Computed values

With r2SCAN meta-GGA, we obtain for Ba2NiIrGa6 (R-3m) (remark: metallic, and in good metals electrons carry most of the heat) a ratio of bulk to shear moduli (K/G) of 2.09, a longitudinal sound velocity of 4.19 km/s, a shear-wave speed cs of 2.26 km/s, a vm of 2.52 km/s, a θD of 270 K and a minimum lattice thermal conductivity of 0.63 W/mK.
Calculations on Pd4AuBi (C2/m) with r2SCAN meta-GGA (remark: metallic, and in good metals electrons carry most of the heat) yield a ratio of bulk to shear moduli (K/G) of 5.22, a longitudinal sound velocity of 3.70 km/s, a shear-wave speed cs of 1.45 km/s, a vm of 1.64 km/s, a θD of 190 K and a minimum lattice thermal conductivity of 0.56 W/mK.
With r2SCAN meta-GGA, we obtain for Hf3V8W (P3m1) (remark: metallic, and in good metals electrons carry most of the heat) a ratio of bulk to shear moduli (K/G) of 13.7, a longitudinal sound velocity of 4.36 km/s, a shear-wave speed cs of 1.12 km/s, a vm of 1.28 km/s, a θD of 153 K and a minimum lattice thermal conductivity of 0.59 W/mK.
With r2SCAN meta-GGA, we obtain for FeNi4Pt3 intermetallic (Immm) (remark: metallic, and in good metals electrons carry most of the heat) a ratio of bulk to shear moduli (K/G) of 2.36, a longitudinal sound velocity of 4.98 km/s, a shear-wave speed cs of 2.59 km/s, a vm of 2.90 km/s, a θD of 370 K and a minimum lattice thermal conductivity of 1.0 W/mK.
With r2SCAN meta-GGA, we obtain for La8Ir5Pd intermetallic (I-4) (remark: metallic, and in good metals electrons carry most of the heat) a ratio of bulk to shear moduli (K/G) of 3.65, a longitudinal sound velocity of 3.07 km/s, a shear-wave speed cs of 1.38 km/s, a vm of 1.55 km/s, a θD of 155 K and a minimum lattice thermal conductivity of 0.37 W/mK.
With r2SCAN+U, we obtain for dicalcium ferrite (Ca2Fe2O5) (Ima2) a ratio of bulk to shear moduli (K/G) of 2.17, a longitudinal sound velocity of 7.39 km/s, a shear-wave speed cs of 3.95 km/s, a vm of 4.41 km/s, a θD of 567 K and a minimum lattice thermal conductivity of 1.6 W/mK.
With r2SCAN meta-GGA, we obtain for TiZn2 intermetallic (Fd-3m) (remark: metallic, and in good metals electrons carry most of the heat) a ratio of bulk to shear moduli (K/G) of 1.51, a longitudinal sound velocity of 5.79 km/s, a shear-wave speed cs of 3.43 km/s, a vm of 3.80 km/s, a θD of 462 K and a minimum lattice thermal conductivity of 1.2 W/mK.
Calculations on Co2P3O10 (P-1) with r2SCAN+U yield a ratio of bulk to shear moduli (K/G) of 1.93, a longitudinal sound velocity of 5.33 km/s, a shear-wave speed cs of 2.95 km/s, a vm of 3.29 km/s, a θD of 397 K and a minimum lattice thermal conductivity of 1.0 W/mK.
Calculations on lanthanum orthoferrite (LaFeO3) (Imma) with r2SCAN+U yield a ratio of bulk to shear moduli (K/G) of 2.32, a longitudinal sound velocity of 6.52 km/s, a shear-wave speed cs of 3.41 km/s, a vm of 3.82 km/s, a θD of 494 K and a minimum lattice thermal conductivity of 1.4 W/mK.
With r2SCAN meta-GGA, we obtain for KHoP4O12 (C2/c) a ratio of bulk to shear moduli (K/G) of 1.18, a longitudinal sound velocity of 4.78 km/s, a shear-wave speed cs of 3.01 km/s, a vm of 3.32 km/s, a θD of 421 K and a minimum lattice thermal conductivity of 1.1 W/mK.
With r2SCAN+rVV10, we obtain for C6H4AgNO2 (P21/c) a ratio of bulk to shear moduli (K/G) of 2.86, a longitudinal sound velocity of 4.00 km/s, a shear-wave speed cs of 1.95 km/s, a vm of 2.19 km/s, a θD of 303 K and a minimum lattice thermal conductivity of 0.95 W/mK.
Calculations on Al10Si2O19 (Cmc21) with r2SCAN meta-GGA yield a ratio of bulk to shear moduli (K/G) of 1.96, a longitudinal sound velocity of 9.46 km/s, a shear-wave speed cs of 5.21 km/s, a vm of 5.81 km/s, a θD of 783 K and a minimum lattice thermal conductivity of 2.3 W/mK.
With r2SCAN meta-GGA, we obtain for YCo2Sb2 (yttrium cobalt antimonide) (I4/mmm) (remark: metallic, and in good metals electrons carry most of the heat) a ratio of bulk to shear moduli (K/G) of 2.60, a longitudinal sound velocity of 4.58 km/s, a shear-wave speed cs of 2.31 km/s, a vm of 2.59 km/s, a θD of 288 K and a minimum lattice thermal conductivity of 0.71 W/mK.
Calculations on Pt6AlSn intermetallic (P4/mmm) with r2SCAN meta-GGA (remark: metallic, and in good metals electrons carry most of the heat) yield a ratio of bulk to shear moduli (K/G) of 2.87, a longitudinal sound velocity of 4.40 km/s, a shear-wave speed cs of 2.14 km/s, a vm of 2.41 km/s, a θD of 288 K and a minimum lattice thermal conductivity of 0.78 W/mK.
With r2SCAN+rVV10, we obtain for C40H24N2Ni2O10 (P-1) a ratio of bulk to shear moduli (K/G) of 2.65, a longitudinal sound velocity of 3.79 km/s, a shear-wave speed cs of 1.90 km/s, a vm of 2.13 km/s, a θD of 283 K and a minimum lattice thermal conductivity of 0.84 W/mK.
With r2SCAN meta-GGA, we obtain for Fe2IrPd intermetallic (P4/mmm) (remark: metallic, and in good metals electrons carry most of the heat) a ratio of bulk to shear moduli (K/G) of 2.24, a longitudinal sound velocity of 5.12 km/s, a shear-wave speed cs of 2.71 km/s, a vm of 3.02 km/s, a θD of 378 K and a minimum lattice thermal conductivity of 1.0 W/mK.